{"formula": "aqueous SiH₃-Br + F⁻ reaction (Si–Br scission)", "case": "3 added explicit waters, c(etchant) = 1 mol/L, along the associative path", "xc": "r2SCAN-D4/SMD//B3LYP-D4", "remark": "this method missed its lab check; no saddle was found, so a constrained structure stands in for it", "ΔG(isolated reactants → transition state 2) for cleavage of the Si–Br bond at 25 °C [kJ mol⁻¹]": -32.8}
{"formula": "the aqueous oxidation of the Ge-Ge bond of Ge(GeH3)2(OH)-GeH3 (a cluster model of germanium) by peracetic acid with HF", "case": "3 further explicit waters, etchant at 1 mol/L, its parts already together, multistep oxidation", "xc": "ωB97M-V/C-PCM//B3LYP-D4", "remark": "this method missed its lab check; probably too high, as this functional overestimates saddles with a long O-O bond", "Gibbs free energy of TS2 relative to the free reactants at 25 °C (2 Ge–O bonds form, Ge–Ge breaks and O–O breaks) [kJ mol⁻¹]": 117.1}
{"formula": "the aqueous cleavage of the Si-Br bond of Si(SiH3)3-Br (a cluster model of silicon after a halogen's etch) by water", "case": "4 further explicit waters, in pure water, associative path", "xc": "PBE0-D3(BJ)/SMD//B3LYP-D4", "remark": "this method missed its lab check; in ωB97M-V/SMD it lies below a neighboring minimum, so is no barrier from that side", "free-energy change from the separated reactants to the second transition state (Si–Br bond scission accompanied by hydrogen transfer) at 25 °C [kJ mol⁻¹]": 13.2}
{"formula": "aqueous cleavage of the Si-O bond of Si(OH)-O at a corner of the cube Si8O12, whose other corners bear H (a cluster model of SiO2) by HF with H3O⁺", "case": "associative mechanism, 3 additional explicit waters, preformed etchant complex at 1 mol/L", "xc": "ωB97M-V/C-PCM//B3LYP-D4", "remark": "this method missed its lab check; in ωB97M-V/SMD it lies below a neighboring minimum, so is no barrier from that side", "free-energy change from the separated reactants to the second transition state (Si–O bond scission accompanied by hydrogen transfer) at 25 °C [kJ mol⁻¹]": 71.8}
{"formula": "Si-Si bond-breaking attack of OH⁻(aq) on the SiH₂(SiH₃)-SiH₃ cluster model of silicon", "case": "no additional explicit waters, 1 M etchant, associative pathway", "xc": "ωB97M-V/SMD//B3LYP-D4", "remark": "this method missed its lab check; no saddle was found, so a constrained structure stands in for it; with so few waters the separated reactants lie too high, so the etchant seems too reactive", "relative Gibbs energy of TS2 (Si-Si cleavage, 25 °C, separated reactants = 0) [kJ mol⁻¹]": -5.2}
{"formula": "hydrated F⁻ cleaving the SiH₂-SiH₂ Si-Si bond of ring SiH₂(SiH₂)₅, a cluster model of amorphous silicon", "case": "3 added explicit waters, c(etchant) = 1 mol/L, along the associative path", "xc": "ωB97M-V/SMD//B3LYP-D4", "remark": "this method missed its lab check; no saddle was found, so a constrained structure stands in for it", "relative Gibbs energy of TS2 (Si-Si cleavage, 25 °C, separated reactants = 0) [kJ mol⁻¹]": 86.4, "free energy of the Si–O bond-forming transition state TS3 relative to the isolated reactants at 25 °C [kJ mol⁻¹]": 84.9}
{"formula": "the aqueous cleavage of the Si-O bond of Si(OH)2-O in the ring Si(OH)2O(SiH2O)3 (a cluster model of SiO2) by HF", "case": "3 further explicit waters, etchant at 1 mol/L, associative path", "xc": "ωB97M-V/C-PCM//B3LYP-D4", "remark": "this method missed its lab check; in ωB97M-V/SMD it lies below a neighboring minimum, so is no barrier from that side", "ΔG of TS2 vs. separated reactants (H transfer, 25 °C) [kJ mol⁻¹]": 37.1}
{"formula": "hydrolysis of the Ge–Si bond in the SiGe cluster model GeH₂(SiH₃)-SiH₃ by H2O in aqueous solution", "case": "direct pathway with no adduct intermediate, in pure water, 6 extra water molecules treated explicitly", "xc": "LC-ωPBE-D3(BJ)/SMD//B3LYP-D4", "remark": "this method missed its lab check; in ωB97M-V/SMD it lies below a neighboring minimum, so is no barrier from that side", "relative Gibbs energy of TS2 (2 H transfers, 25 °C, separated reactants = 0) [kJ mol⁻¹]": 185.0}
{"formula": "Ge(GeH₃)₂F-H + CH3CO3H reaction (Ge–H oxidation in water, Ge cluster model)", "case": "3 additional explicit water molecules, 1 M etchant, stepwise oxidation", "xc": "LC-ωPBE-D3(BJ)/SMD//B3LYP-D4", "remark": "this method missed its lab check", "Gibbs energy of the second transition state relative to the separated reactants (Ge-O forms, H-O forms, Ge-H breaks and O-O breaks, 25 °C) [kJ/mol]": 147.1}
{"formula": "aqueous-phase scission of the aluminum–phosphorus bond in AlCl₂(H₂O)-PH₂ (a molecular model for AlP) by H₃PO₄", "case": "explicit solvation by 3 further H2O, 1 mol dm⁻³ etchant, mechanism in which the metal first coordinates the new ligand", "xc": "LC-ωPBE-D3(BJ)/SMD//B3LYP-D4", "remark": "this method missed its lab check; the vibrations don't confirm a saddle; includes the metal's uptake of water; the metal may hold too few waters", "Gibbs energy at 25 °C of the second transition state, where the aluminum–oxygen bond forms, referenced to infinitely separated reactants [kJ mol⁻¹]": -41.0}
{"formula": "hydrolytic cleavage of the silicon–germanium bond of the SiGe model compound SiH₂(OH)-GeH₃ facilitated by aqueous H₃PO₄", "case": "direct reaction in 1 M etchant without forming an adduct, 3 extra explicit solvent waters", "xc": "PBE0-D3(BJ)/SMD//B3LYP-D4", "remark": "this method missed its lab check; in ωB97M-V/SMD it lies below a neighboring minimum, so is no barrier from that side", "ΔG of TS2 vs. separated reactants (H transfer, 25 °C) [kJ mol⁻¹]": 61.8}
{"formula": "splitting of Si(OSiH₃)(OH)₂-OH (model cluster for SiO₂) at its Si–O bond by the HF₂⁻ anion together with the NH₄⁺ cation in aqueous medium", "case": "associative mechanism, 3 additional explicit waters, preformed etchant complex at 1 mol/L", "xc": "ωB97M-V/SMD//B3LYP-D4", "remark": "this method missed its lab check; the vibrations don't confirm a saddle", "ΔG of TS2 vs. separated reactants (H transfer, 25 °C) [kJ mol⁻¹]": 34.4}
{"formula": "H₂O₂ oxidation of the Si-H bond in SiH₂(NH₂)-H, a cluster model of hydrogen-rich nitride or polysilazane, in water", "case": "3 additional explicit water molecules, 1 M etchant, stepwise oxidation", "xc": "ωB97M-V/SMD//B3LYP-D4", "remark": "this method missed its lab check; probably too high, as this functional overestimates saddles with a long O-O bond", "ΔG‡ of TS2 measured from the separated reactants at 25 °C (H–O formation with Si–H and O–O scission) [kJ mol⁻¹]": 77.1}
{"formula": "the aqueous cleavage of the Si-O bond of Si(OH)2-O in the ring Si(OH)2O(SiH2O) (a cluster model of strained SiO2) by two HF", "case": "3 further explicit waters, etchant at 1 mol/L, its parts already together, associative path", "xc": "PBE0-D3(BJ)/SMD//B3LYP-D4", "remark": "this method missed its lab check; in ωB97M-V/SMD it lies below a neighboring minimum, so is no barrier from that side", "G(TS2) − ΣG(isolated reactants) for Si–O bond breaking with 3 H transfers at 25 °C [kJ mol⁻¹]": -12.5}
{"formula": "reaction of Si(OH)₃-H with aqueous H₃O⁺ that breaks the Si-H bond by acid hydrolysis", "case": "3 added explicit waters, c(etchant) = 1 mol/L, along the associative path", "xc": "LC-ωPBE-D3(BJ)/SMD//B3LYP-D4", "remark": "this method missed its lab check; in ωB97M-V/SMD it lies below a neighboring minimum, so is no barrier from that side; a structure keeps a stray imaginary mode; probably too high, as the hydronium must stay beside the bond", "ΔG of TS2 vs. separated reactants (H transfer, 25 °C) [kJ mol⁻¹]": 65.2}
{"formula": "the aqueous cleavage of the Si-O bond of Si(OSiH3)F2-OSiH3 (a cluster model of SiO2) by F⁻", "case": "no further explicit waters, etchant at 1 mol/L, associative path", "xc": "ωB97M-V/C-PCM//B3LYP-D4", "remark": "this method missed its lab check; no saddle was found, so a constrained structure stands in for it; in ωB97M-V/SMD it lies below a neighboring minimum, so is no barrier from that side; with so few waters the separated reactants lie too high, so the etchant seems too reactive", "ΔG(isolated reactants → transition state 2) for cleavage of the Si–O bond at 25 °C [kJ mol⁻¹]": 46.2}
{"formula": "reaction in water in which H₂O₂, acting with the F⁻ anion, oxidizes the Ge–Si bond of GeH(OH)₂-SiH₃ (a molecular model of SiGe)", "case": "1 mol dm⁻³ preassociated etchant, 3 further water molecules treated explicitly, oxidation in more than one elementary step", "xc": "PBE0-D3(BJ)/SMD//B3LYP-D4", "remark": "this method missed its lab check; no saddle was found, so a constrained structure stands in for it", "ΔG(isolated reactants → transition state 2) for cleavage of the Ge–Si bond at 25 °C [kJ mol⁻¹]": 40.8, "ΔG(25 °C) for separated reactants → TS3 (H transfer accompanying Si–O formation) [kJ mol⁻¹]": 36.6, "relative Gibbs free energy of transition state 4 at 25 °C (Si–F bond cleavage and H transfer, separated reactants = 0) [kJ mol⁻¹]": 48.9}
{"formula": "cleavage of the Si–N bond in the silicon nitride model cluster Si(NH₂)₃-NH₂ by aqueous HF₂⁻ in the presence of NH₄⁺", "case": "associative mechanism, 3 additional explicit waters, preformed etchant complex at 1 mol/L", "xc": "r2SCAN-D4/SMD//B3LYP-D4", "remark": "this method missed its lab check", "ΔG of TS2 vs. separated reactants (H transfer, 25 °C) [kJ mol⁻¹]": -37.7, "Gibbs energy of the third reaction intermediate (adduct) minus the summed Gibbs energies of the individual reactants at 25 °C [kJ mol⁻¹]": -43.2}
{"formula": "aqueous cleavage of the Si-N bond of Si(SiH3)(NH2)2-NHSiH3 (a cluster model of silicon-rich nitride) by HF with H3O⁺", "case": "associative mechanism, 3 additional explicit waters, preformed etchant complex at 1 mol/L", "xc": "ωB97M-V/SMD//B3LYP-D4", "remark": "this method missed its lab check; in ωB97M-V/SMD it lies below a neighboring minimum, so is no barrier from that side", "relative Gibbs energy of TS2 (2 H transfers, 25 °C, separated reactants = 0) [kJ mol⁻¹]": -38.7}
{"formula": "HF₂⁻-mediated aqueous cleavage, with NH₄⁺, of the Si-Si bond of SiHF-Si on a cage edge, in a ten-atom silicon cluster model capped with H mimicking a (100) face", "case": "associative mechanism, 3 additional explicit waters, preformed etchant complex at 1 mol/L", "xc": "r2SCAN-D4/SMD//B3LYP-D4", "remark": "this method missed its lab check; no saddle was found, so a constrained structure stands in for it", "relative Gibbs energy of TS2 (Si-Si cleavage, 25 °C, separated reactants = 0) [kJ mol⁻¹]": 58.5}
{"formula": "Si–O bond scission by water in the low-k SiOCH cluster model Si(CH₃)₂F–OSiH₃ under aqueous conditions", "case": "+3 explicit H2O, pure H2O, associative", "xc": "PBE0-D3(BJ)/SMD//B3LYP-D4", "remark": "this method missed its lab check; in ωB97M-V/SMD it lies below a neighboring minimum, so is no barrier from that side", "ΔG of TS2 vs. separated reactants (H transfer, 25 °C) [kJ mol⁻¹]": 89.7, "free energy of the third transition state (Si-O bond breaking with hydrogen transfer) with respect to the isolated reactants at 25 °C [kJ mol⁻¹]": 87.5}
{"formula": "cleavage of the Ge–O bond of the germanium silicate cluster model GeF₃-OSi(OH)₃ by OH⁻ in water", "case": "3 added explicit waters, c(etchant) = 1 mol/L, along the associative path", "xc": "PBE0-D3(BJ)/SMD//B3LYP-D4", "remark": "this method missed its lab check; in ωB97M-V/SMD it lies below a neighboring minimum, so is no barrier from that side", "relative Gibbs energy of TS2 (2 H transfers, 25 °C, separated reactants = 0) [kJ mol⁻¹]": -69.3, "G_rel of the 4th TS (2 hydrogen transfers, 25 °C, zero at separated reactants) [kJ mol⁻¹]": -91.6, "TS5 Gibbs free energy w.r.t. reactants at infinite separation (H transfer, 25 °C) [kJ mol⁻¹]": -95.0}
{"formula": "wet-etch step in which aqueous F⁻ breaks the Si-Sn bond of the SiGeSn cluster model SiH₂(OH)-SnH₃", "case": "3 added explicit waters, c(etchant) = 1 mol/L, along the associative path", "xc": "ωB97M-V/SMD//B3LYP-D4", "remark": "this method missed its lab check; no saddle was found, so a constrained structure stands in for it; in ωB97M-V/SMD it lies below a neighboring minimum, so is no barrier from that side", "ΔG(isolated reactants → transition state 2) for cleavage of the Si–Sn bond at 25 °C [kJ mol⁻¹]": 26.4}
{"formula": "aqueous-phase scission of the germanium–oxygen bond in Ge(OH)₃-OGe(OH)₃ (a molecular model for GeO₂) by HF", "case": "2 added explicit waters, c(etchant) = 1 mol/L, along the associative path", "xc": "ωB97M-V/SMD//B3LYP-D4", "remark": "this method missed its lab check; in ωB97M-V/SMD it lies below a neighboring minimum, so is no barrier from that side", "ΔG of TS2 vs. separated reactants (H transfer, 25 °C) [kJ mol⁻¹]": 19.2}